Computed values

Q: What does r²SCAN+rVV10 give for a full inhibitor layer of benzoic acid (bound by PhCOOH + OH* → C7H5O2* + H2O) on amorphous SiO$_{2}$ with 4.1×10¹⁴ OH/cm² (1.45 nm² cell, 3.4 molecules per nm²) (remark: one patch of a glass that a learned potential made; the slab has a lower form)?
A: The average O-Si bond length to the surface is 1.65 Å, the mean Q$_{Bader}$ of a molecule's largest adsorbed fragment is -0.84 e and the supercell dipole moment change from the uninhibited surface, positive when the positive end points to the vacuum is 0.96 e Å.